* ordered TiCoSb0.5As0.5 (space group P-4m2, No. 115): r²SCAN+rVV10 mixing enthalpy with respect to F-43m TiCoSb and F-43m TiCoAs 35.26 meV/atom